Calculated properties

C$_6$H$_4$BO$_2$Cl in #15 by r2SCAN+rVV10 => c-axis hole effective mass 1.1 m_0, hole eff. mass (b direction) 12 m_0, hole effective mass perpendicular to the bc plane 32 m_0